Simulation summary

| crystal | system | method | remark | result |
|---|---|---|---|---|
| α-cristobalite SiO2(101) with a single-silanol density of 4.9 nm⁻² | reaction O-WF5* + H2Se → O-WF4(SeH)* + HF (co-reactant's ligand exchange; following O-H* + WF6 → O-WF5* + HF; the grafted W is bonded to one O of the surface), slab area 1.63 nm² per cell | rev-vdW-DF2//r2SCAN+rVV10 | not checked against measurements | E_ads before reaction (negative = bound) -0.39 eV; final-state energy with the by-product desorbed, referenced to the isolated reactants 0.57 eV; ΔE from infinitely separated reactants to infinitely separated products for the best of the sites tested 0.39 eV; reaction energy from isolated reactants to adsorbed products (before desorption) 0.11 eV; energy of desorption of the volatile reaction product 0.47 eV |
| clean Si(111)-2×2 with adatoms | reaction Si(SiH3)4(g) → Si(SiH3)3* + SiH3* (dissociative adsorption; Si(SiH3)3 goes to the Si adatom and SiH3 to the Si rest atom) at an adatom and the nearest rest atom (bare Si and bare Si), 1.54 nm² cell | RPBE//r2SCAN+rVV10 | not checked against measurements | reactant adsorption energy (negative if bound) 0.35 eV; reaction energy from separated reactants to product -1.35 eV |